{"formula": "perovskite zinc metagermanate", "sg": "Pnma, #62", "case": "substitutional Ru on the Ge site, 1 out of 8", "xc": "DFT (PBEsol)", "substitution energy E_sub [eV]": 2.7}
{"formula": "TiTa5W6", "sg": "Immm, #71", "xc": "MACE-MPA-0 (machine-learned potential)", "compression modulus [GPa]": 261}